crystal	symmetry	system	theory	volume [Å³ per atom]
Ge5 N8 Si1	Pm	(001)-plane biaxial strain: +3%	r2SCAN	12